Computed values

SnSi2O6 [C2/c], (001) surface, 10.2 Å film by HSE06@PBE → calculated E_g 3.0 eV